Calculations on an O atom (bonded to 4 In and 1 Zn at 2.05 to 2.63 Å) in amorphous indium gallium zinc oxide with an atomic ratio of In:Ga:Zn = 5:1:6 (defect-free quenched configuration #3) with LAK on r2SCAN geometries (remark: such values missed their lab check; a learned potential made the glass) yield a quadrupole coupling C_Q of ¹⁷O of 1.11 MHz.
Calculations on an O atom (bonded to 3 In and 1 Zn; 3.67 Å from the defect) at interstitial H (charge +1; as a hydroxyl; nearest metals Zn at 2.3 Å, In at 2.6 Å, In at 2.7 Å, In at 2.8 Å and In at 2.9 Å) in amorphous indium gallium zinc oxide with an atomic ratio of In:Ga:Zn = 5:1:3 with r2SCAN meta-GGA (remark: such values missed their lab check; a learned potential made the glass) yield a quadrupole coupling C_Q of ¹⁷O of 3.89 MHz and a field-gradient asymmetry η of 0.13.
Calculations on an O atom (bonded to 3 Zn; to 4 Zn without the defect; 1.76 Å from the defect) at interstitial H (charge -1; as a hydroxyl; nearest metals Zn at 2.4 Å, Zn at 2.4 Å, Zn at 2.4 Å, Zn at 2.9 Å and Zn at 3.0 Å) in amorphous InGaZnO4 with HSE06 on r2SCAN geometries (remark: such values missed their lab check; a learned potential made the glass; metals trap two of the electrons, and in HSE06 such forms are almost never as stable as charge +1; includes a lasting rearrangement of the glass) yield a quadrupole coupling C_Q of ¹⁷O of 3.91 MHz.
Calculations on an O atom (bonded to 2 In, 1 Ga and 1 Zn; to 2 In and 1 Ga without the defect; 2.00 Å from the defect) at interstitial H (charge -1; as a hydroxyl; nearest metals Ga at 2.4 Å, In at 2.4 Å, Zn at 2.6 Å, In at 2.8 Å and In at 3.1 Å) in amorphous In-Ga-Zn oxide (In:Ga:Zn = 10:1:1) with LAK on r2SCAN geometries (remark: such values missed their lab check; a learned potential made the glass; metals trap two of the electrons, and in HSE06 such forms are almost never as stable as charge +1; includes a lasting rearrangement of the glass) yield a quadrupole coupling C_Q of ¹⁷O of 2.83 MHz.
With LAK on r2SCAN geometries, we obtain for an O atom (bonded to 3 In and 1 Zn at 1.93 to 2.49 Å) in amorphous In-Ga-Zn oxide (In:Ga:Zn = 4:1:1) (defect-free, quenched sample 4) (remark: such values missed their lab check; a learned potential made the glass) a quadrupole coupling C_Q of ¹⁷O of 1.33 MHz.
Calculations on an O atom (bonded to 3 In and 1 Zn at 2.05 to 2.17 Å) in amorphous oxide of In and Zn in the atomic ratio 1:1 (defect-free quenched configuration #3) with HSE06 on r2SCAN geometries (remark: such values missed their lab check; a learned potential made the glass) yield a quadrupole coupling C_Q of ¹⁷O of 2.53 MHz.
With HSE06 on r2SCAN geometries, we obtain for an O atom (bonded to 3 In and 1 Zn at 2.03 to 2.23 Å) in amorphous oxide of In and Zn in the atomic ratio 5:1 (defect-free quenched configuration #2) (remark: such values missed their lab check; a learned potential made the glass) a quadrupole coupling C_Q of ¹⁷O of -1.29 MHz.
With LAK on r2SCAN geometries, we obtain for an O atom (bonded to 3 In; 2.01 Å from the defect) at interstitial H (charge -1; as a hydroxyl; nearest metals In at 2.6 Å, In at 2.7 Å, In at 3.0 Å, In at 3.0 Å and In at 3.1 Å) in amorphous In-Ga-Zn oxide (In:Ga:Zn = 3:1:2) (remark: such values missed their lab check; a learned potential made the glass; the structure isn't a minimum in HSE06; it may ionize in a larger cell; metals trap two of the electrons, and in HSE06 such forms are almost never as stable as charge +1; includes a lasting rearrangement of the glass) a quadrupole coupling C_Q of ¹⁷O of 2.55 MHz.
With LAK on r2SCAN geometries, we obtain for an O atom (bonded to 3 In; 3.29 Å from the defect) at an O vacancy (charge +2; the missing O was bonded to 1 In and 2 Ga; nearest metals Ga at 2.0 Å, In at 2.4 Å, Ga at 2.6 Å, Zn at 2.6 Å and In at 3.2 Å) in amorphous indium gallium zinc oxide with an atomic ratio of In:Ga:Zn = 1:2:1 (remark: such values missed their lab check; a learned potential made the glass; includes a lasting rearrangement of the glass) a quadrupole coupling C_Q of ¹⁷O of 4.23 MHz.
Calculations on an O atom (bonded to 1 In and 2 Zn; 3.77 Å from the defect) at an O vacancy (charge 0; the missing O was bonded to 2 In and 2 Zn; nearest metals Zn at 1.5 Å, In at 1.9 Å, In at 2.4 Å, Zn at 2.6 Å and Zn at 3.0 Å) in amorphous In-Zn oxide (In:Zn = 1:3) with HSE06 on r2SCAN geometries (remark: such values missed their lab check; a learned potential made the glass; it may ionize in a larger cell; includes a lasting rearrangement of the glass) yield a quadrupole coupling C_Q of ¹⁷O of 3.73 MHz.
With HSE06 on r2SCAN geometries, we obtain for an O atom (bonded to 3 Ga; 2.96 Å from the defect) at interstitial H (charge -1; as H on metal; nearest metals Ga at 1.6 Å, Ga at 2.2 Å, Ga at 2.5 Å, Ga at 2.6 Å and Ga at 3.2 Å) in amorphous Ga2O3 (remark: such values missed their lab check; a learned potential made the glass; usually not the lowest form at this charge; includes a lasting rearrangement of the glass) a quadrupole coupling C_Q of ¹⁷O of -5.16 MHz.
With LAK on r2SCAN geometries, we obtain for an O atom (bonded to 1 Ga and 3 Zn; 3.12 Å from the defect) at an O vacancy holding one H (charge -1; as H on metal; the missing O was bonded to 1 In, 1 Ga and 1 Zn; nearest metals Ga at 2.0 Å, In at 2.1 Å, Zn at 2.4 Å, In at 3.2 Å and Zn at 3.5 Å) in amorphous indium gallium zinc oxide with an atomic ratio of In:Ga:Zn = 1:1:4 (remark: such values missed their lab check; a learned potential made the glass; it may ionize in a larger cell; metals trap two of the electrons, and in HSE06 such forms are almost never as stable as charge +1) a quadrupole coupling C_Q of ¹⁷O of -2.46 MHz.
Calculations on an O atom (bonded to 1 In and 2 Ga at 1.82 to 2.15 Å) (the higher in coupling of 2 such) in amorphous In-Ga oxide (In:Ga = 3:1) (defect-free, quenched sample 4) with LAK on r2SCAN geometries (remark: such values missed their lab check; a learned potential made the glass) yield a quadrupole coupling C_Q of ¹⁷O of 5.51 MHz.
With HSE06 on r2SCAN geometries, we obtain for an O atom (bonded to 2 Ga and 1 Zn at 1.83 to 1.97 Å) in amorphous oxide of Ga and Zn in the atomic ratio 5:1 (defect-free quenched configuration #2) (remark: such values missed their lab check; a learned potential made the glass) a quadrupole coupling C_Q of ¹⁷O of 5.61 MHz.
Calculations on an O atom (bonded to 3 In and 1 Zn; 2.99 Å from the defect) at interstitial H (charge -1; as H on metal; nearest metals Ga at 1.8 Å, In at 2.1 Å, Zn at 2.6 Å, Zn at 2.7 Å and In at 3.0 Å) in amorphous In-Ga-Zn oxide (In:Ga:Zn = 2:1:1) with HSE06 on r2SCAN geometries (remark: such values missed their lab check; a learned potential made the glass; usually not the lowest form at this charge) yield a quadrupole coupling C_Q of ¹⁷O of -2.03 MHz.
Calculations on an O atom (of a hydroxyl; neighbours In at 2.08 Å (which has 4 O), In at 2.15 Å (6 O); H at 0.985 Å; 0.98 Å from the defect) at interstitial H (charge +1; as a hydroxyl; nearest metals Ga at 2.4 Å, In at 2.4 Å, In at 2.7 Å, Zn at 2.8 Å and Zn at 3.0 Å) in amorphous In-Ga-Zn oxide (In:Ga:Zn = 2:1:2) with r2SCAN meta-GGA (remark: such values missed their lab check; a learned potential made the glass; the sign means little, as η is near 1) yield a quadrupole coupling C_Q of ¹⁷O of 5.16 MHz and a field-gradient asymmetry η of 0.81.
Calculations on an O atom (bonded to 1 Ga and 2 Zn; 3.68 Å from the defect) at an O vacancy holding two H (charge 0; as two H on metals; the missing O was bonded to 2 Ga and 1 Zn; nearest metals Ga at 1.8 Å, Zn at 1.9 Å, Ga at 2.2 Å, Zn at 3.2 Å and Ga at 3.2 Å) in amorphous Ga-Zn oxide (Ga:Zn = 1:1) with r2SCAN meta-GGA (remark: such values missed their lab check; a learned potential made the glass) yield a quadrupole coupling C_Q of ¹⁷O of 5.45 MHz and a field-gradient asymmetry η of 0.54.
Calculations on an O atom (bonded to 2 Ga and 1 Zn at 1.87 to 2.04 Å) in amorphous oxide of Ga and Zn in the atomic ratio 1:2 (defect-free quenched configuration #2) with HSE06 on r2SCAN geometries (remark: such values missed their lab check; a learned potential made the glass) yield a quadrupole coupling C_Q of ¹⁷O of 5.45 MHz.
With HSE06 on r2SCAN geometries, we obtain for an O atom (bonded to 1 Ga and 2 Zn; 3.30 Å from the defect) at an O vacancy holding one H (charge +1; as H on metal; the missing O was bonded to 1 In, 1 Ga and 2 Zn; nearest metals Zn at 1.9 Å, Zn at 1.9 Å, In at 2.3 Å, Ga at 2.9 Å and Ga at 3.6 Å) in amorphous indium gallium zinc oxide with an atomic ratio of In:Ga:Zn = 1:1:2 (remark: such values missed their lab check; a learned potential made the glass) a quadrupole coupling C_Q of ¹⁷O of -3.82 MHz.
With r2SCAN meta-GGA, we obtain for an O atom (bonded to 3 In and 1 Ga; 3.48 Å from the defect) at interstitial H (charge +1; as a hydroxyl; nearest metals Ga at 2.5 Å, Ga at 2.7 Å, In at 2.7 Å, In at 2.7 Å and Ga at 2.8 Å) in amorphous In-Ga oxide (In:Ga = 1:1) (remark: such values missed their lab check; a learned potential made the glass; the sign means little, as η is near 1) a quadrupole coupling C_Q of ¹⁷O of -3.03 MHz and a field-gradient asymmetry η of 0.93.
With r2SCAN meta-GGA, we obtain for an O atom (bonded to 1 In, 1 Ga and 1 Zn at 1.82 to 2.13 Å) in amorphous indium gallium zinc oxide with an atomic ratio of In:Ga:Zn = 2:3:1 (defect-free quenched configuration #1) (remark: such values missed their lab check; a learned potential made the glass) a quadrupole coupling C_Q of ¹⁷O of 4.84 MHz and a field-gradient asymmetry η of 0.68.
With r2SCAN meta-GGA, we obtain for an O atom (bonded to 3 In and 1 Ga; 3.28 Å from the defect) at an O vacancy (charge 0; the missing O was bonded to 4 In; nearest metals In at 1.9 Å, In at 2.1 Å, In at 2.2 Å, In at 2.6 Å and In at 3.6 Å) in amorphous oxide of In and Ga in the atomic ratio 2:1 (remark: such values missed their lab check; a learned potential made the glass; it may ionize in a larger cell) a quadrupole coupling C_Q of ¹⁷O of 1.57 MHz and a field-gradient asymmetry η of 0.56.
Calculations on an O atom (bonded to 2 In and 1 Zn at 1.89 to 2.05 Å) (the lower in coupling of 2 such) in amorphous indium gallium zinc oxide with an atomic ratio of In:Ga:Zn = 4:2:3 (defect-free quenched configuration #3) with r2SCAN meta-GGA (remark: such values missed their lab check; a learned potential made the glass) yield a quadrupole coupling C_Q of ¹⁷O of -5.30 MHz and a field-gradient asymmetry η of 0.84.
Calculations on an O atom (bonded to 4 In; 3.25 Å from the defect) at an O vacancy holding one H (charge +1; as H on metal; the missing O was bonded to 3 In; nearest metals In at 2.2 Å, In at 2.2 Å, In at 2.3 Å, In at 3.8 Å and In at 3.8 Å) in a-In$_{2}$O$_{3}$ with HSE06 on r2SCAN geometries (remark: such values missed their lab check; a learned potential made the glass) yield a quadrupole coupling C_Q of ¹⁷O of 3.68 MHz.